We ran hybrid DFT (HSE06) on SiP (#167) (carriers: electrons) (remark: or more) and found that its electron mass in HSE06, in the heaviest direction is 50 mₑ. We ran hybrid DFT (HSE06) on Sm₂O₂Te (#139) (remark: or more, without spin-orbit coupling) and found that its electron mass in HSE06, in the heaviest direction is 50 mₑ.